First-principles data

H2 Na1 Np1 O4 [P212121] by DFT-r2SCAN → sizes of spin moments (with spin-orbit coupling, Np) 1.50 μB, net spin moment (with spin-orbit coupling) 1.87 μB per formula unit
Na2 Ni1 O14 P4 Zr1 [P1] by r2SCAN+U → electron density of states mass 19 m_e, effective density of conduction states at 300 K 2.1e+21 per cm³, distance to the next conduction band of its spin 0.09 eV, hole mass 19 m_e, hole density of states mass 15 m_e, effective density of valence states at 300 K 1.4e+21 per cm³
Sr3Rh2Zn [R-3c] by DFT-r2SCAN → states at the Fermi level 0.33 per eV per atom
As1 Ba1 Br1 Sr1 [R3m] by r2SCAN+rVV10 shifted to the HSE06 gap → calculated onset above band gap 0.09 eV, onset of direct absorption at 10 per μm 2.41 eV, direct absorption at 589 nm 3.3 per μm, efficiency of an ideal solar cell 0.5 μm thick by direct absorption 21.1 %
Cl4 Cr1 Li2 [C2/m] by r2SCAN+U → hole mass (at 24° from [10−1]) 4.1 m_e, hole mass (along b) 8.1 m_e, hole mass (at 13° from [101]) 19 m_e
In1 Sc8 [I4/mmm] by DFT-r2SCAN → electrons per atom (filled shells, Sc 3d) 1.8, band centre from the Fermi level (filled shells, Sc 3d) -0.95 eV, electrons per atom (filled shells, In 5s) 1.3, band centre from the Fermi level (filled shells, In 5s) -5.81 eV, electrons per atom (filled shells, In 5p) 3.0, band centre from the Fermi level (filled shells, In 5p) -1.91 eV
Mo6 Ta1 V1 [Cmmm] by DFT-r2SCAN → bulk modulus 256 GPa
Rh1 Ta2 Te6 [C2/m] by r2SCAN+rVV10 → unscreened plasma energy of free electrons 2.90 eV, least unscreened plasma energy over polarisations 1.77 eV, lowest plasmon 18.62 eV, sunlight absorbed by an opaque piece 54 %, daylight through a 10 nm film 40 %, width of hyperbolic range 0.00 eV
Cu1 Zr1 [Pnma] by DFT-r2SCAN → states at the Fermi level 0.60 per eV per atom
TaRu2Rh [P4/mmm] by DFT-r2SCAN → interband ε2 (0.5 eV) 78, interband ε2 (0.75 eV) 49, interband ε2 (1 eV) 36, interband ε2 (1.25 eV) 30, interband ε2 (1.5 eV) 26, interband ε2 (2 eV) 26
Ag1 Au1 P4 [Cmmm] by DFT-r2SCAN → calculated band gap with spin-orbit coupling 0.00 eV
Cu1 Ga2 Sc3 [P-3m1] by DFT-r2SCAN → electrons per atom (filled shells, Ga 4p) 2.7, band centre from the Fermi level (filled shells, Ga 4p) -2.40 eV